Calculated properties

Rb<sub>2</sub>TeO<sub>3</sub> (space group C2/m) / HSE06 / ion-clamped dielectric constant 2.53 / frequency of the softest optical mode at the Brillouin-zone center -46 cm-1 / highest zone-centre vibrational frequency including the LO shift 797 cm-1